With r2SCAN, we obtain for the 193Ir Mössbauer spectrum of Sc4IrAg3 (R-3m) an Ir isomer shift relative to Ir metal of 2.01 mm/s.
With r2SCAN, we obtain for C8H5ClN2O (P2_1/c) a r2SCAN-calculated gap in the absence of spin-orbit effects of 2.50 eV.
Calculations on C14H10N4O6S (P-1) with r2SCAN+rVV10 yield an average volume per atom of 10.2 Å3/atom.
Calculations on Hg2SnCl2 (R-3m) with r2SCAN+rVV10 shifted to the HSE06 gap yield a static index of refraction (electronic only) of 2.54, an ε∞ of 6.47, a refractive index n (λ = 589 nm) of 2.93, a double refraction at long wavelengths of 0.077, a birefringence Δn at 589 nm of 0.088 and an absorption threshold for vertical transitions at α = 1 μm⁻¹ of 1.56 eV.